## Mg3O4V in R-3m, no. 166
r2SCAN+U results
remark: or more
effective hole mass mh* along the direction of largest mass: 50 m_e